First-principles data

formula	space group	method	result
tetragonal intermetallic MoCrAl	I4mm, No. 107	r2SCAN meta-GGA	Mo 4d projected DOS at the Fermi level (states/eV per Mo atom) 0.28; Cr 3d projected DOS at the Fermi level (states/eV per Cr atom) 0.34; Al 3p projected DOS at the Fermi level (states/eV per Al atom) 0.048
orthorhombic intermetallic Ca4Au3In	Pmmm, No. 47	r2SCAN meta-GGA	Ca 3d projected DOS at the Fermi level (states/eV per Ca atom) 0.38; Au 5d projected DOS at the Fermi level (states/eV per Au atom) 0.039; In 5s projected DOS at the Fermi level (states/eV per In atom) 0.038; In 5p projected DOS at the Fermi level (states/eV per In atom) 0.62
tetragonal intermetallic CeRuIn5	P4/mmm, No. 123	r2SCAN meta-GGA	Ce 5d projected DOS at the Fermi level (states/eV per Ce atom) 0.44; Ce 4f projected DOS at the Fermi level (states/eV per Ce atom) 0.69; Ru 4d projected DOS at the Fermi level (states/eV per Ru atom) 0.80; In 5s projected DOS at the Fermi level (states/eV per In atom) 0.030; In 5p projected DOS at the Fermi level (states/eV per In atom) 0.24
hexagonal intermetallic Hf3Ni2PtZn3	P-62m, No. 189	r2SCAN meta-GGA	Hf 5d projected DOS at the Fermi level (states/eV per Hf atom) 0.84; Ni 3d projected DOS at the Fermi level (states/eV per Ni atom) 0.36; Pt 5d projected DOS at the Fermi level (states/eV per Pt atom) 0.18; Zn 3d projected DOS at the Fermi level (states/eV per Zn atom) 0.012